DFT results

1. m-HfO2(001) on a-SiO2, Hf atom (bonded to 6 O at 2.02 to 2.24 Å; 2.1 Å from the defect's centre; 4.0 Å into the monoclinic HfO2 from the interface) at an O vacancy (charge -1; spin moment 1 μB; 2.5 Å into the monoclinic HfO2 from the interface) in a stack: HSE06 ΔSCF (remark: atoms' shifts narrowly missed their lab check; one small model of the interface; the mean of any spin-split line; includes a move of the unpaired electrons, which photoemission may not show; the frozen core made Hf's shifts 21% too large in test molecules) Hf 4f BE shift vs. the same atom without the defect -1.69 eV